B3 MgTe, (110) slab
functional: r2SCAN+rVV10
semilocal ionisation energy: 6.13 eV
semilocal electron affinity: 3.03 eV